Calculated properties

## SrCaTi2N4 [P4mm], neutral Ti vacancy (site 1 of 2), 32-atom cell
PBEsol0 results
remark: doubtful: the moment doesn't fit the electron count, so bands are partly filled on this k-mesh
calculated E$_{gap}$ (HOMO-LUMO): 0.000 eV
total magnetization of the cell: 3 μ_B
largest local spin magnetic moment μ$_{spin}$: 0.666 μ_B

## AgBr$_4$Cs$_5$(110) slab [I4/mmm, #139], 10.8 Å film
HSE06 results
calculated lowest direct bandgap: 2.306 eV